First-principles data

| Crystal | Case | Theory | Remark | E_el(product complex) − E_el(separated reactants) [kJ mol⁻¹] |
|---|---|---|---|---|
| aqueous cleavage of the Ge-O bond of Ge(GeH3)2(OH)-OGeH3 (a cluster model of germanium's native oxide) by H2O2 (keeping its O-O bond) | 3 extra explicit H2O, [etchant] = 1 M, associative pathway | ωB97M-V/SMD//B3LYP-D4 | this method missed its lab check | -41.1 |
| aqueous-phase scission of the silicon–oxygen bond in Si(OH)2F-OSiH3 (a molecular model for SiO2) by HF | 6 extra explicit H2O, [etchant] = 1 M, associative pathway | ωB97M-V/SMD//B3LYP-D4 | this method missed its lab check | -56.3 |